DFT results

Formula	Symmetry	Case	Functional	Average lattice thermal conductivity at 300 K from the Boltzmann transport equation with a machine-learned potential [W/(m K)]	Largest principal value of the lattice thermal conductivity tensor at 300 K (machine learning interatomic potential, phonon BTE) [W/(m K)]	Lowest principal lattice thermal conductivity (LTC) at 300 K from a phonon BTE calculation with a machine learning potential (MLP) [W/(m K)]	κ_L anisotropy (max/min) at 300 K from the phonon BTE with an ML potential	Orientation-averaged phonon thermal conductivity at 300 K excluding phonon-isotope scattering (BTE with MLIP force constants) [W/(m K)]	Average phonon broadening relative to mode frequency at 300 K from the BTE with a machine-learning force field [%]
Sc3GaO6	Ia-3	temperature: 300	Boltzmann equation in PET-MAD, on a structure that the potential relaxed and DFT didn't	5.98	5.98	5.98	1.00	5.99	2.23